First-principles data

Ge(111), with one Br on each top Ge atom, etch step (*Ge)3GeBr + NH3(g) → (*Ge)3Ge(NH2) + HBr(g) (NH3 replacing Br), 1.25 nm² cell by r²SCAN+rVV10 -> zero-point correction to the adsorption energy before reaction 0.04 eV